First-principles data

asymmetric 54.0° grain boundary (-2 -11 8)/(-4 -1 2) (Σ63) in fcc Rh by PBEsol + Landauer transport (remark: the same calculation in r2SCAN missed its lab check; a form of nearly equal energy has another resistance) => area-normalized resistance 0.459 fΩ m², electron reflection coefficient R (mean), ($\bar{2}$ $\bar{1}$1 8) side incidence 51.3 %, electron reflection coefficient R (mean), ($\bar{4}$ $\bar{1}$ 2) side incidence 51.9 %, Landauer conductance per unit area 1.124 ×10¹⁵ S/m²
chlorine-covered silicon (001) 2×1 surface, reaction GeCl2(g) + Cl* → GeCl3* (insertion in a surface bond) at a surface Ge atom next to Ge, surface cell area 2.36 nm² by transition-state theory on r2SCAN+rVV10 (remark: not checked against measurements) => log10 of the gas-surface reaction rate in s⁻¹ per free site at a reactant gas pressure of 1 Torr and 400 °C -1.3, log10 of the gas-surface reaction rate in s⁻¹ per free site at a reactant gas pressure of 1 Torr and 600 °C -0.7, log10 of the gas-surface reaction rate in s⁻¹ per free site at a reactant gas pressure of 1 Torr and 800 °C -0.3, log10 of the gas-surface reaction rate in s⁻¹ per free site at a reactant gas pressure of 1 Torr and 1000 °C 0.0, common logarithm of the rate constant in s⁻¹ for the adsorbed reactant to cross the barrier at 400 °C 7.3, common logarithm of the rate constant in s⁻¹ for the adsorbed reactant to cross the barrier at 600 °C 8.3
cubic Ru [Fm$\bar{3}$m], interstitial F atom at an intrinsic stacking fault (ISF) on (111) by r2SCAN (VASP) (remark: not checked against measurements) => E$_{seg}$ at the most favorable fault site, negative for attraction to the fault 0.264 eV, segregation energy at the lowest-energy site near the fault (negative = bound) -0.017 eV
Ge (Fd-3m) with As on 1.85% of the Ge sites (8.1×10²⁰ cm⁻³), periodic array of neutral dopants, at the undoped r2SCAN lattice, no spin-orbit coupling, conduction band edge taken at L by TASK on r2SCAN geometries (remark: not checked against measurements) => band velocity renormalization v/v$_{undoped}$ at the Fermi surface (corrected for Brillouin-zone folding) 0.98, unfolded spectral weight at the Fermi level 73 %, site-projected band weight on As (Fermi surface) 7.3 %, contribution of the replaced host atom to the band at the Fermi surface before doping 1.9 %
interstitial H in amorphous Ga-Zn-O with an Ga/Zn atomic ratio of 1/5, 150-atom supercell, sample 6 by HSE06 (relaxed in HSE06) (remark: a learned potential made the glass; the activation energy is too high, to judge by measurements) => E$_{m}$ (long-range, from the deepest site), q = +1 1.42 eV
bare W(110) surface, reaction HfCp(NMe2)3 → Hf(C5H5)(NMe2)2* + NMe2* (HfCp(NMe2)3 = (cyclopentadienyl)tris(dimethylamido)hafnium) at a full inhibitor layer of diethyl sulfide (bound by Et2S → C2H5S* + C2H5*; 2.7 per nm²), 1.48 nm² surface unit cell by r2SCAN+rVV10 (remark: not checked against measurements; from a constrained structure, not a true saddle; the inhibitors move aside, over an unknown barrier) => transition-state energy relative to the separated reactants 1.93 eV, barrier height measured from the adsorbed state 2.71 eV, change in transition-state energy on inhibition, inhibited minus uninhibited, most favourable site on each surface 4.89 eV
bare m-HfO$_{2}$($\bar{1}$11) surface, reaction Hf* + 2 BF3(g) → [2 B in Hf's place, with 2 F adsorbed]* + HfF4(g) at a top Hf atom (originally bonded to 6 O), surface unit cell of 1.31 nm² by r2SCAN+rVV10 (remark: not checked against measurements) => energy change of the conversion reaction -1.99 eV
interstitial O in amorphous InGaZnO4 (cooled at 3 K/ps), at a site where it rests at charge 0 as a peroxide ion, with O bonded to Ga at 1.98 Å, In at 2.39 Å, In at 2.48 Å, and O bonded to Zn at 2.09 Å, Zn at 2.12 Å, Ga at 2.13 Å by hybrid DFT (HSE06) (remark: a learned potential made the glass; not checked against measurements, and a related check on crystals missed; the RPA puts such levels lower in energy; one site in one model; includes a lasting rearrangement of the glass) => (0/−2) transition level below the conduction band 0.76 eV
wurtzite CdS [P6$_{3}$mc], $\mathrm{Al_{i}}$ center by r2SCAN+rVV10 with HSE06 band edges (remark: a lower state may be missing; the guest may have taken a host atom's site; an unsure finite-size correction; a charge may not be stable) => (+3/+2) triple donor level above the valence band 1.47 eV, (+3/+2) triple donor level below the conduction band 0.76 eV
slab model of the orthorhombic Pca21 Hf$_{0.5}$Zr$_{0.5}$O$_{2}$ (110) surface (free-standing, 8 cation layers), polar axis along c, alternating Hf and Zr planes, 3 HCl adsorbed per 37 Å² surface cell on each side by r2SCAN+rVV10 (remark: not checked against measurements) => average bond length d of surface Cl atoms with 1 cation neighbor 2.53 angstrom, mean Bader charge on surface chlorine atoms coordinated to 1 cation -0.66 e, mean bond length of surface chlorine with 2 cation neighbours 2.60 angstrom, average net atomic charge (Bader) of surface chlorine with 2 cation neighbors -0.68 e, mean bond length of surface oxygen with 3 cation neighbours 2.08 angstrom, average net atomic charge (Bader) of surface oxygen with 3 cation neighbors -1.30 e
gas-phase reaction Ga(OMe)3 + NH3 → Ga(NH2)(OMe)2 + MeOH by ωB97M(2)//PBE0-D3(BJ) (remark: not checked against measurements; the saddle lies below the separated products; the reactants first form a complex; the barrier from the reactants' complex may be much higher) => single-step enthalpy of the transition state relative to separated reactants at 298 K -21.9 kJ mol⁻¹
amorphous SiO2 with 4.1 OH per nm², reaction O-[C4H12NSi]* + Hf(OiPr)4 → O-Hf(OiPr)3* + [C4H12NSi]OiPr (Hf(OiPr)4 = tetraisopropoxohafnium) at a full inhibitor layer of bis(dimethylamino)dimethylsilane (bound by SiMe2(NMe2)2 + H* → SiC4H12N* + C2H7N; 2.1 per nm²), less one molecule per cell,, 1.45 nm² cell, gas at 10 Pa by transition-state theory on optB88-vdW//r2SCAN+rVV10 (remark: not checked against measurements; an unconfirmed saddle; crowded by its periodic images; one patch of a glass that a learned potential made; the reference layer relaxed to a lower form; the slab has a lower form; with estimated vibrations) => log10 of the rate constant from the adsorbed state in s⁻¹ at 250 °C -4.8
B1 MgO with 1 substitutional Be on the Mg sublattice per 16-formula-unit supercell, (111) film at +1% biaxial strain, space group Cm, pseudocubic axes a ≤ b ≤ c by r2SCAN+rVV10 (remark: not checked against measurements; includes local shifts around the defects) => mean polar off-centring of magnesium along the a axis 0.018 angstrom, mean polar off-centring of magnesium along the b axis 0.019 angstrom, mean Mg polar displacement ⟨u$_{c}$⟩ 0.019 angstrom, P$_{ion}$ (formal charges) 12.0 μC cm⁻²
tetragonal Ta$_{3}$Ge [I$\bar{4}$], r2SCAN lattice parameters and atomic positions by DFT (r2SCAN) => ⟨v$_{F}$⟩ 1.93 ×10⁵ m/s
NH$_{2}$ adsorbed on Al/Sc-terminated Al$_{3}$Sc(111), 1.16 nm² surface supercell by optB88-vdW//rev-vdW-DF2 (remark: not checked against measurements; the surface itself rearranges; at best metastable in rev-vdW-DF2) => average formation energy per adsorbate with respect to NH$_{3}$ and H$_{2}$ gases, 13.8 adsorbates/nm² -0.36 eV
NiCl$_{2}$(10$\bar{1}$4) with a single extra NiCl$_{2}$ formula unit, reaction Ni* + 2 Cl* + CO(g) → NiCl2(CO)(g) at the added Ni atom (originally bonded to 4 Cl), surface unit cell of 1.44 nm² by rev-vdW-DF2//r2SCAN+rVV10 (remark: not checked against measurements; another spin state is close in energy; its electronic state is in doubt) => overall reaction energy per atom removed 0.19 eV